Formula, System, Functional, Density of states within about 0.4 eV of the Fermi level [states/eV per atom]
tetragonal Nb₄N₃, "point defect F_N (site 1 of 2), 1/15 substitution", GGA-PBEsol, 0.435